Simulation summary

formula  space group  case  method  remark  result  experiment
cubic ZnHg3S4  P-43m  -  MACE-MPA-0 (machine-learned potential)  -  mean atomic volume 25.2 Å3/atom  -
orthorhombic Ag2CuAl2(001)  Immm  6.8 Å film  DFT (PBE)  -  electron work function 4.32 eV  -
orthorhombic ZrTi2N3  Immm  -  DFT (PBE)  -  lowest zone-center optical phonon frequency (negative if imaginary) 179.7 cm^-1  -
Cs5RbCl6  P-3m1  -  HSE06@PBE  -  theoretical minimum direct energy gap 6.331 eV  -
WHfO4  P-421m  -  DFT-LDA  doubtful: it includes the strain energy of another functional's geometry  ΔEf -2.95 eV atom⁻¹  -
tetragonal silica (SiO2)  I4_1/amd  -  HSE06@PBE  -  theoretical largest energy gap near the Fermi level 8.182 eV; theoretical energy gap between occupied and unoccupied states 8.182 eV  SiO2 (quartz, P3121): band gap 9.0 eV (approximate)
trigonal Ti3SnS8  P-3m1  ultrathin sheet, 1 layer  PET-OMAD-S (machine-learned potential)  doubtful: it includes the strain energy of another functional's geometry  ΔEf -1.06 eV atom⁻¹  -
Hf3ZrCN3  Pmm2  neutral B interstitial, 32-atom cell, from the pure elements  DFT (PBE)  doubtful: it includes the strain energy of another functional's geometry  energy of formation 3.95 eV  -
trigonal Cu2InAlSe4(11-20)  P-3m1  3.9 Å film  DFT (PBE)  -  surface energy per unit area 0.02 J/m²  -
trigonal WSiC2(11-20)  P3m1  4.6 Å film  DFT (PBEsol)  -  ionization potential 4.89 eV  -
cubic tungsten (W)  Im-3m  neutral W interstitial, 32-atom cell  DFT (PBEsol)  -  displacement d_max of the most displaced host atom 0.542 angstrom  -
tetragonal NbBi(110)  I4_1md  4.1 Å film  DFT (PBE)  -  ⟨dNN⟩ 2.709 angstrom; geometric slab thickness excluding atomic radii 3.595 angstrom; shortest interatomic contact 2.562 angstrom  -